Simulation summary

Calculations on the wet-etch step in which aqueous OH⁻ breaks the Ta-O bond of the Ta₂O₅ cluster model TaO(OH)₂-OTaO(OH)₂ (6 extra explicit H2O, [etchant] = 1 M, hydrolysis pathway) with PBE0-D3(BJ)/SMD//B3LYP-D4 (remark: this method missed its lab check; includes the metal's uptake of water; the metal may hold too few waters; forms with a further bridge, which can be much lower, were left out) yield a Gibbs energy of the reactant complex relative to the separated reactants (25 °C) of -130.1 kJ/mol, a Gibbs energy of the transition state relative to the separated reactants (Ta-O breaks, 25 °C) of -75.0 kJ/mol and a Gibbs energy of the product complex relative to the separated reactants (25 °C) of -92.6 kJ/mol.
Calculations on B substituting for Si at the Σ9 (221)[1-10] symmetric tilt grain boundary in fluorite CoSi2 (2.36 solute atoms per nm²) with r2SCAN + Landauer transport (remark: this method missed its lab check on pure metals' clean boundaries; may not be converged) yield a specific resistance added to the clean boundary's of -0.030 fΩ m², a specific resistance of 1.95 fΩ m², a mean electron reflection probability of 61.3 % and a Landauer conductance per area of 0.3144 ×10¹⁵ S/m².
Calculations on the aqueous cleavage of the Si-O bond of Si(NH2)(OH)2-OSiH3 (a cluster model of silicon oxynitride) by F⁻ with NH4⁺ (3 further explicit waters, etchant at 1 mol/L, its parts already together, associative path) with ωB97M-V/SMD//B3LYP-D4 (remark: this method missed its lab check; the change with temperature is unreliable) yield a Gibbs energy barrier at 80 °C (largest rise from the reactants or any minimum reached first) of 68.3 kJ/mol and a log10 of the Eyring rate per bond in s⁻¹ (80 °C, 1 mol/L of preassociated etchant) of 2.8.
With r2SCAN on HSE06 geometries, we obtain for Hf_Al–Y_Al in wurtzite AlN (P6₃mc) (charge -1, spin 1, about Cs symmetry, nucleus: Al with 4 N at 1.82 to 1.90 Å, 5.47 Å from the atom with the most spin, mean of 2 alike) (remark: the sign means little, as η is near 1) a quadrupole coupling eQVzz/h of ²⁷Al of -4.23 MHz.
Calculations on an ordered monolayer of the sulfonic acid C12H26O3S (R-SO3H → RSO3* + ½ H2, R = dodecyl) on bare Pt(111) surface (coverage 4.28 molecules nm⁻², 2 per surface cell) with BEEF-vdW on rev-vdW-DF2 geometries (remark: this kind of calculation missed its lab check; such changes were mostly too negative; includes a rearrangement of the surface) yield a change in work function on coating of -2.49 eV.
With r2SCAN molecular dynamics, we obtain for a primary knock-on sulfur atom in WS₂ (2H polytype, bonded to 3 W, 150-atom supercell at 0 K, r2SCAN+rVV10 lattice, recoil along [0.7 0.3 -1 0.48], 31° off a bond direction, passing 0.8 Å from the S atom 4.4 Å ahead, single trajectory at 56.3 eV recoil) a kinetic energy of the struck atom (at 3.71 fs) of 50.68 eV, a kinetic energy of the struck atom (at 5.7 fs) of 41.51 eV, a kinetic energy of the struck atom (at 7.94 fs) of 31.41 eV, a kinetic energy of the struck atom (at 12.21 fs) of 28.03 eV, a kinetic energy of the struck atom (at 17.41 fs) of 27.71 eV and a kinetic energy of the struck atom (at 26.64 fs) of 14.11 eV.
With ωB97M-V/SMD//B3LYP-D4 with 12 explicit outer waters plus a DLPNO-CCSD(T) correction found without them, we obtain for the stepwise complex formation reaction [GaBr(H₂O)₅]²⁺ + Br⁻ ⇌ [GaBr₂(H₂O)₄]⁺ + H₂O in aqueous medium (remark: the same calculation in ωB97M-V/SMD missed its lab check; the method's mean absolute error on like measurements is 2.3 log units) a log10 of the binding constant at 25 °C of -3.5.
With r2SCAN+rVV10, we obtain for the etch step (*O)SiF3 + F(g) → *O• + SiF4(g) (F• breaking the last Si-O back bond, from the Si side; once the site has reacted with 1 HF) on α-quartz SiO₂(0001) carrying 9.7 F per nm² (cell area 1.44 nm²) a Si-F distance at the transition state (a bond that the reaction forms) of 2.01 Å, a Si-O distance at the transition state (a bond that the reaction breaks) of 1.62 Å and a lower bound on the transition state's imaginary frequency of 246 cm-1.
Calculations on carbon substituting for oxygen together with added hydrogen near the amorphous Al₂O₃/amorphous InGaZnO₄ interface (in the amorphous InGaZnO₄, 1.2 Å away from interface 1) with HSE06 (remark: one site in one model; one charge is only metastable; the passivant doesn't stay bonded at the defect; includes a wider rearrangement of the stack; its depth differs with its charge; this method missed its lab check) yield a transition level above valence band of amorphous InGaZnO4 (+5/+4) of 4.59 eV and a transition level above valence band of amorphous InGaZnO4 (+1/0) of 3.98 eV.
Calculations on Si dangling bond back-bonded to two Si and one O near the Al₂O₃/Si(001) interface (0.6 Å into the Si from interface 2, the lower (001) face of Si against Al2O3, total charge 0, reaction: Si-F + H2O → Si-OH + HF) with r2SCAN + harmonic transition-state theory (remark: one path at one site in one model; an end point may not be fully relaxed; only H's modes are counted, with one too many at the saddle; no tunnelling; not checked against measurements) yield a kinetic isotope effect on the forward rate, hydrogen over deuterium (at 125 °C) of 1.4 and a kinetic isotope effect on the forward rate, hydrogen over deuterium (at 400 °C) of 1.2.
Calculations on the reaction Ru(cyclo[CH2CHCHCHCHCH])(PhEt)* → Ru(PhEt)* + cyclo[CH2CHCHCHCHCH]* on Ru(10-11) (PhEt: ethylbenzene) with harmonic transition-state theory on rev-vdW-DF2 (remark: this method missed its lab check on barriers; the saddle is mainly another motion than the bond's breaking) yield a log10 of the backward rate constant in s⁻¹ (300 °C, per site at unit coverages) of 9.5.
With HISS + one-dimensional multiphonon theory with HSE06 coupling, we obtain for In_Hf–Nb_Hf in monoclinic HfO₂ (P2₁/c) (net magnetization 1 μB (q = -1), 2 μB (q = -2), metastable geometry for q = -1) (remark: the pair isn't bound at some charges; such values missed their lab check badly, and real capture can be far faster) a direct multiphonon capture cross-section at 300 K (electron capture at charge -1) of 1.6e-17 cm².
Calculations on the etch step (*N)3Si(NH2) + HF(g) → (*N)2SiF(NH2) + *NH (HF breaking the Si-N back bond) on (101̄0) face of beta-Si₃N₄ carrying 4.5 NH₂ and 4.5 NH groups per square nanometer (in-plane cell area of 1.32 nm²) with HSE06-D3(BJ)//r2SCAN+rVV10 (remark: not checked against measurements) yield an adsorption energy before reaction (negative if bound) of -0.83 eV, a reaction energy (from the separated reactants to the product) of -0.39 eV and a reaction energy (from the separated reactants to the product, at the best site found) of -0.63 eV.
With r2SCAN with HSE06 band edges, we obtain for Sb_Se in ordered Mg₀.₂₅Zn₀.₇₅Se (P4̄3m) (ordered alloy, under the most favorable growth conditions for the defect, Δμ_Sb = -0.15 eV and Δμ_Se = -1.7 eV relative to the elemental phases) (remark: a lower state may be missing; an unsure finite-size correction; not checked against measurements) a formation energy with Fermi level at valence band top (charge +5) of 0.96 eV.
With r2SCAN+rVV10, we obtain for a cluster of 2 Bi atoms on the bare GaAs(110) surface (energetically preferred 3D or upright adsorption geometry) a shortest Bi-Bi distance within the cluster of 2.94 Å, a shortest distance to a surface As atom of 2.82 Å, a net Bader charge on the cluster of 0.12 e, a net Hirshfeld spin moment on the cluster of 1.8 μB and an adhesion energy against the free cluster frozen in this shape (positive if bound) of 1.22 eV.
Calculations on La_Ru in a-Ru₃₇Ta₃₇N₂₆ (average over sites) with RPBE on r2SCAN geometries (remark: not checked against measurements; a learned potential made the glass; some hops differ from the host atom's; only 1 site gave a value; sites were chosen for an easy hop of the host's atom) yield a binding energy to a neighbouring Ru vacancy (positive if they attract) of 0.62 eV.